Calculated properties

Crystal & Method & Remark & Electron barrier height [eV] & Hole barrier height [eV] \\
\hline
HfSi2 on H-terminated diamond(001) & r²SCAN with HSE06 band edges & this method failed its lab check & 4.97 & 0.32 \\